The initial uptake of RuO4 after the inhibitor 1,3-dimethylimidazol-2-ylidene (100 Pa; a layer with a one-molecule gap in each cell wherever it stays) on bare Cu(111) versus methylated amorphous SiO2 (a model of SiOCH), with 2.8 Si-CH3 and 1.4 OH per nm² (precursor at 10 Pa) was studied in transition-state theory on optB88-vdW//r2SCAN+rVV10 (no better than guessing on published processes) (remark: r2SCAN+rVV10 missed its lab check on sticking probabilities; first steps on ideal surfaces, not a film's selectivity; one patch of a glass that a learned potential made; the slab may have a lower form; this approach missed its lab check on selectivity; uptake on Cu(111) may be too high; uptake on SiOCH may be too low), where its base-10 logarithm of the uptake rate on Cu(111) relative to SiOCH at 250 °C equals 10.5 and its base-10 logarithm of the uptake rate on Cu(111) relative to SiOCH at 350 °C equals 9.5.